Calculated properties

Task: estimate the r²SCAN result for an O atom (bonded to 2 In, 1 Ga and 1 Zn; 3.81 Å from the defect) at interstitial H (charge -1; as H on metal; nearest metals In at 1.8 Å, Ga at 2.6 Å, Zn at 2.7 Å, Zn at 2.7 Å and In at 2.7 Å) in amorphous InGaZnO_x (In/Ga/Zn molar ratio 2/1/1) (remark: not checked against measurements; a learned potential made the glass; usually not the lowest form at this charge; includes a lasting rearrangement of the glass; without the cell's charged background, about 0.2 eV higher per unit of positive charge; with the core hole its sign may differ).
Answer: initial-state O 1s binding-energy shift (relative to its element's mean in the defect-free film) 0.06 eV and initial-state O 1s binding-energy shift (relative to the same atom without the defect) -0.11 eV

Task: estimate the harmonic transition-state theory on RPBE//rev-vdW-DF2 result for the splitting of adsorbed O$_{2}$ into 2 adsorbed oxygen atoms on the ruthenium (0001) surface bearing 1.9 acetylacetonate groups per square nanometer (1.59 nm² cell, acac: acetylacetonate) (remark: an adsorbed state may be short-lived; no saddle, as the path falls straight to the products).
Answer: log10 of the forward rate constant in s⁻¹ (200 °C) 12.4, log10 of the forward rate constant in s⁻¹ (300 °C) 12.5 and log10 of the forward rate constant in s⁻¹ (400 °C) 12.5